Computed values

Within HSE06, interstitial O near the interface of amorphous HfO2 on amorphous InGaZn4O7 (2.4 Å into the amorphous HfO2 from interface 1, bonded to 3 Hf + 1 O at charge +2, bonded to 4 Hf at charge -2) (remark: one site in one model; shallow levels aren't counted; includes a wider rearrangement of the stack; the defect moves or rebonds away from this site) is found to have a stable charge state q at E_F = E_V (amorphous InGaZn4O7) of 2 e and a defect charge state with the Fermi level at the conduction band edge of amorphous InGaZn4O7 of -2 e.
thermal ALD of Al3Ta on Al-terminated Al3Ta(110) from TaCp(CO)4, then AlCl3, then H2 (doses: 10 Pa for 2 s then 100 Pa for 10 s then 100 Pa for 10 s, with 5 s purges) was studied in a mean-field microkinetic model on r2SCAN+rVV10//rev-vdW-DF2 (worse than guessing on published processes) (remark: this model missed its lab check; the model has no sink for the precursor's carbon, so any that stays limits growth; saturation is unsure, as dense layers rebuild the surface; no growth of Al3Ta, with solid TaC favoured; that may be false, as this functional puts deposition too far uphill), where its net Al gain per ALD cycle at a substrate temperature of 300 °C equals -0.011 atoms/nm² and its net Ta gain per ALD cycle at a substrate temperature of 300 °C equals 0.00 atoms/nm².
Within HISS, Sb_N in wurtzite AlN (P63mc) (total magnetic moment 0 μB for q = 0 and 1 μB for q = -1) (remark: this method missed its lab check) is found to have an acceptor ionization energy (0/−) of 6.14 eV and a charge-state transition level (0/−) under the CBM of 0.47 eV.
Within r²SCAN, interstitial oxygen near the interfaces of SiO2 on the polar basal faces of 4H-SiC (7.2 Å into the 4H-SiC from interface 1 (4H-SiC Si face (0001) against SiO2), q=+2 bonding 1 C + 2 Si, q=-2 bonding 4 Si) (remark: one site in one model; one charge is only metastable; its depth differs with its charge; the same calculation in HSE06 missed its lab check) is found to have a (+2/+1) charge transition level above the VBM of 4H-SiC of -0.51 eV and a (+1/0) charge transition level above the VBM of 4H-SiC of -0.07 eV.
Within DD-r2SCAN, Ga_Si in 3C-SiC (total magnetic moment 1 μB for q = 0 and 0 μB for q = -1) (remark: such values missed their lab check) is found to have an E_em for electron capture at q = 0 (vertical, if radiative) of 1.79 eV and an E_opt (vertical), hole photoionization to the valence band from charge 0 of 0.81 eV.
Ta_Sn-Zn_Sn in cassiterite (SnO2) (charge 0, spin 1/2, about Cs symmetry, nucleus: Sn with 6 O at 2.01 to 2.08 Å, 4.7 Å from the atom with the most spin) was studied in DD-PBE0 on HSE06 geometries (remark: the isotropic part lacks core polarization), where its isotropic component of the tin-119 hyperfine tensor equals 14.7 MHz and its ¹¹⁹Sn dipolar hyperfine coupling T (A∥ = a_iso + 2T) equals 0.33 MHz.
Within rev-vdW-DF2//r2SCAN+rVV10, the reaction O-Mn(C5H5)* + H2 → O-MnH* + CpH (co-reactant's ligand exchange; following O-H* + MnCp2 → O-Mn(C5H5)* + CpH; the grafted Mn is bonded to one O and one OH of the surface) on OH-terminated α-cristobalite SiO2(101), 4.9 single SiOH/nm² (1.63 nm² simulation cell) (remark: not checked against measurements; the reference surface isn't in its lowest form; the reference surface relaxed to a lower form) is found to have an E_ads of the unreacted molecule (negative = bound) of -0.06 eV.
Within optB88-vdW//rev-vdW-DF2, the dissociation of adsorbed H2O into adsorbed OH and H on the Ir(211) surface precovered with 1.6 MeCp ligands per nm² (periodic surface cell of 1.82 square nanometres) (remark: the same calculation in rev-vdW-DF2 missed its lab check on clean surfaces' barriers; the clean surface's cell may differ in width) is found to have a ΔΔE_TS (covered − clean, each vs. gas phase) of 0.02 eV.